Task: estimate the r2SCAN on HSE06 geometries result for Nb incorporated on the Hf sublattice paired with Sn incorporated on the Hf sublattice in baddeleyite-type hafnium(IV) oxide (defect charge 0, electron spin 1/2, point symmetry ~C1).
Answer: total spin population on the Hf atoms 0.04 electrons, total spin population on the Nb atoms 0.72 electrons, total spin population on the O atoms 0.20 electrons and total spin population on the Sn atoms 0.03 electrons

Q: What does LDA on PBEsol geometries give for randomly distributed substitutional Co on Ni sites in NiSi (nickel monosilicide) (space group Pnma, orthorhombic) (defect-to-lattice-site ratio 12.0:100, corresponding to 24% of the nickel positions)?
A: The DOS at E$_F$ is 0.28 states/(eV atom).

Task: estimate the HSE06 result for Ag incorporated on the Si sublattice in 3C-carborundum (space group F$\bar{4}$3m, cubic) (3C polytype, charge -2, spin 1/2, about C3v symmetry, nucleus: Si with 4 C at 1.82 to 1.90 Å, 4.97 Å from the atom with the most spin, mean of 3 alike) (remark: the isotropic part lacks core polarization).
Answer: ²⁹Si HFC A$_{xx}$ (principal value of smallest magnitude) -2.61 MHz, ²⁹Si hyperfine parameter A$_2$ (principal values ordered by magnitude) -2.79 MHz and ²⁹Si HF tensor principal value A$_{ii}$ (largest in magnitude) -5.17 MHz

Task: estimate the CCSD(T)//ωB97X-D3(BJ) result for the gas-phase ion-pair formation e⁻ + TeCl(NiPr2) → Te(NiPr2)⁺ + Cl⁻ + e⁻ (remark: not checked against measurements; a ground state's spin is unsure).
Answer: minimum energy thermochemically required for the reaction at 0 K 6.27 eV

Task: estimate the HISS + transition-state theory with r2SCAN prefactors result for H_i defect in amorphous In-Ga oxide, cation ratio In:Ga = 1:1 (number of atoms: 180, sample index: 4) (remark: a learned potential made the glass; the activation energy is too high, to judge by measurements).
Answer: log₁₀ D$_{eff}$ (cm² s⁻¹) at 100 °C, accounting for trapping in charge state -1, with the Fermi level at the conduction-band minimum -19.6, log₁₀ D$_{eff}$ (cm² s⁻¹) at 200 °C, accounting for trapping in charge state -1, with the Fermi level at the conduction-band minimum -15.8, log₁₀ D$_{eff}$ (cm² s⁻¹) at 300 °C, accounting for trapping in charge state -1, with the Fermi level at the conduction-band minimum -13.3 and log₁₀ D$_{eff}$ (cm² s⁻¹) at 400 °C, accounting for trapping in charge state -1, with the Fermi level at the conduction-band minimum -11.5

Task: estimate the HSE06 on r2SCAN geometries result for a recoiling P atom in GaP (space group F-43m) (bonded to 4 Ga, 144-atom cell at 0 K, kicked about 3° off [111], 68° from pointing at a bonded neighbour, on a line that passes 2.0 Å from the Ga atom 4.0 Å ahead, one trajectory after a recoil of 11.9 eV) (remark: not checked against measurements).
Answer: excess potential energy ΔE$_{pot}$ over the pristine lattice at the trajectory's highest-energy snapshot 10.58 eV

Q: What does rev-vdW-DF2 give for the band of the rock of CH2 bonded to C and Mo (one mode per cell) at the reacting site after the step O-MoCl4* + AlEt3 → O-MoEtCl3* + AlEt2Cl (earlier: MoCl5 binds at O-H and loses Cl as HCl) on α-cristobalite SiO2(101) with 4.9 single silanols per nm² (1.6 nm² cell) (remark: such values missed their lab check in r2SCAN+rVV10; the product may have lower forms)?
A: The vibrational frequency in the harmonic approximation is 710 cm^-1.

Task: estimate the r2SCAN ΔSCF on r2SCAN+rVV10 geometries result for a C atom (in C2H5Zn; bonded to 3 H and C) of the adsorbed product of the step ZnEt2 → ZnEt* + Et* on clean InP(110) (adsorbate coverage of 0.68 per nm²) (remark: not checked against measurements; the product may have lower forms).
Answer: core-level C 1s binding-energy shift relative to C bonded to 3 H and C in gaseous ZnEt2 -0.73 eV, initial-state part of the C 1s shift (relative to C bonded to 3 H and C in gaseous ZnEt2) 0.69 eV and final-state effect on the C 1s BE shift relative to C bonded to 3 H and C in gaseous ZnEt2 -1.42 eV

Task: estimate the DD-RSH-CAM result for Co incorporated on the Sb sublattice in rhombohedral diantimony tritelluride (remark: this charge state isn't settled).
Answer: minimum Co–Te interatomic distance in charge state -1 2.84 Å and Δr(Co) from the lattice site, q = -1 0.10 Å

Q: What does HSE06 give for a Si vacancy with added 3 H near the interface of pseudomorphic Si0.75Ge0.25 on Si(001) (Si side of interface 1, d = 3.4 Å) (remark: one site in one model; a nearby site is lower; a lower state of another sort isn't counted; not checked against measurements)?
A: The binding energy (positive if bound) relative to 3 separate atoms of interstitial H 6.8 Å into the Si (Fermi level at the VBM of Si0.75Ge0.25) is 5.71 eV and the binding energy (positive if bound) relative to 3 separate atoms of interstitial H 6.8 Å into the Si (Fermi level at mid-gap of Si0.75Ge0.25) is 7.08 eV.

Task: estimate the DD-PBE0 on HSE06 geometries result for Ge incorporated on the Zr sublattice paired with La incorporated on the Zr sublattice in baddeleyite (zirconium(IV) oxide) (charge 0, spin 1/2, about C1 symmetry, nucleus: O with 3 Zr at 2.06 to 2.14 Å, 2.7 Å from the atom with the most spin) (remark: a lower, rearranged state exists).
Answer: ¹⁷O hyperfine coupling (A$_{xx}$ + A$_{yy}$ + A$_{zz}$)/3 -4.65 MHz, ¹⁷O anisotropic HFCC A$_{aniso}$ (A∥ = A$_{iso}$ + 2A_aniso) -3.85 MHz, nuclear quadrupole coupling constant of ¹⁷O -0.56 MHz and Voronoi spin population of the atom 0.021 electrons

Task: estimate the PBEsol on r2SCAN geometries result for an Mg atom inserted into amorphous Ta$_3$N$_5$ (charge q = +2, average of all cells) (remark: not checked against measurements; a learned potential made the glass).
Answer: E$_m$ (10 Å, from lowest-energy site) 2.92 eV

Q: What does RPBE on r2SCAN geometries give for substitutional In on the Hf site in amorphous Hf$_{41}$Si$_{11}$N$_{48}$ (mean across local environments, one per site) (remark: not checked against measurements; a learned potential made the glass; other atoms move most in some hops; some hops end in hardly any well; sites were chosen for an easy hop of the host's atom)?
A: The migration energy for exchange with a neighbouring Hf vacancy is 0.41 eV.

Q: What does r2SCAN+rVV10 give for the reaction Si-C + H2S → Si-SH + H-C of one molecule with one Si-C bond in organosilicate glass (SiCOH) with CH2 as a quarter of its bridges (modelled as Si32C16O48H32) (at one 1.86 Å bond picked as typical, with the attacked Si bonded to 2 O and 2 C, and the leaving C to 2 H and 2 Si at angles of 107°, 110° and 115° to the bond, before the molecule comes) (remark: the glass is a bond-switching model)?
A: The Bader atomic charge Q of the attacked silicon centre is 3.04 e and the atoms-in-molecules (AIM) net charge of the leaving carbon is -1.40 e.

Q: What does PBEsol ΔSCF on r2SCAN+rVV10 geometries give for a Cl atom (bonded to Mo, and to Zn of the surface) of intact adsorbed MoO2Cl2 on pristine wurtzite ZnO(10$\bar{1}$0) (adsorbate coverage of 0.75 per nm²) (remark: not checked against measurements; partly dissociated, with a bond stretched by over 18%; at best metastable, as a reacted form is lower)?
A: The Cl 2p3/2 XPS chemical shift referenced to the Cl atom bonded to Mo in the free MoO$_2$Cl$_2$ molecule is -2.56 eV.

Q: What does r2SCAN+rVV10 on rev-vdW-DF2 geometries give for an ordered monolayer of the phosphonic acid C18H39O3P (R-PO(OH)2 → RPO3* + H2, R = octadecyl) on (111) face of bare platinum (3.75 molecules/nm², 1 per cell) (remark: this kind of calculation missed its lab check; such changes were mostly too negative)?
A: The work-function modification Δϕ due to the coating is -1.33 eV.